Calculated properties

HSE06@PBE gives cubic Cs-Au compound CsAu (space group Pm-3m, No. 221) (ε_[001] = -1.2%, uniaxial) a calculated smallest direct gap of 1.517 eV.
GW (G₀W₀@LDA) gives rhombohedral BaTiO<sub>3</sub> (space group R3m, No. 160) (external pressure of 2.5 GPa) a calculated smallest direct gap of 3.942 eV. Experiment gives BaTiO3 (tetragonal, P4mm) at ambient pressure a smallest direct gap of 3.13 eV (single crystal, 298 K, from k^2 extrapolation, optical absorption edge).
PBE0@PBE predicts that tetragonal Al2 B1 In1 N4 (space group P-42m, No. 111) (ε_[001] = -1%, uniaxial) has a calculated smallest direct gap of 3.915 eV.
HSE06@PBE gives rhombohedral RbLuS<sub>2</sub> (rubidium lutetium sulfide) (space group R-3m, No. 166) a calculated smallest direct gap of 4.163 eV.
HSEsol gives zinc blende CdTe (space group F-43m, No. 216) a calculated smallest direct gap of 1.434 eV. Experiment gives CdTe (F-43m) a band gap of 1.44 eV (cubic, direct).
PBE0 predicts that tetragonal Sc<sub>2</sub>AlN<sub>3</sub> (scandium aluminum nitride) (space group I4/mmm, No. 139) (ε_[001] = +4.5%, uniaxial) has a calculated smallest direct gap of 2.268 eV.
WC predicts that tetragonal Al3 As2 Sb1 (space group I-4m2, No. 119) has a calculated smallest direct gap of 1.090 eV.
PBEsol predicts that rhombohedral Al<sub>4</sub>C<sub>3</sub> (external pressure of 8 GPa) has a calculated smallest direct gap of 1.937 eV.